Simulation summary

At the DFT-PBEsol level, a Ta-for-W substitution in ordered W0.25Mo0.75C (#44) (1 in 4) shows a substitution energy of -0.1 eV.